Simulation summary

## SrPtIrO6 [P312]
r2SCAN and HSE06 results
remark: signs depend on the cell's orientation
piezoelectric stress coefficient e14: -0.12 C m⁻²
piezoelectric stress coefficient e22: -0.18 C m⁻²